At the SevenNet-0 (machine-learned potential) level, VPdNi2Ge2 (P4mm) shows a lowest zone-center optical phonon frequency (negative if imaginary) of 58.23 1/cm.